Computed values

[r²SCAN] o-HfO2 (space group No. 29), F incorporated on the O sublattice neighboring a missing Hf atom (F(O)–v(Hf)) (remark: F_O–v_Hf can rearrange into a lower defect; v_Hf can rearrange into a lower defect): Eb for F(O)[+1] + v(Hf)[-2] ⇌ (F(O)–v(Hf))[-1] (> 0 is attractive) = 1.14 eV